Computed values

crystal	space group	functional	excess of the states just below the Fermi level over those just above [%]	density of states on the side that has fewer [per eV per atom]
LaRu2Ga2	I4/mmm, no. 139	r²SCAN	35	0.47
Heusler ScNi2Sn	Fm-3m, no. 225	r²SCAN	-3	0.57
SrRu2Ge2	I4/mmm, no. 139	r²SCAN	-21	0.32